DFT results

| Crystal | Symmetry | Method | Remark | Enthalpy of mixing ΔH_mix from the Imma end members AgCuCd and AgCuZn [meV per atom] |
|---|---|---|---|---|
| orthorhombic Ag2Cu2ZnCd | Imm2, no. 44 | optB88-vdW | doubtful: it includes the strain energy of another functional's geometry | 0.239 |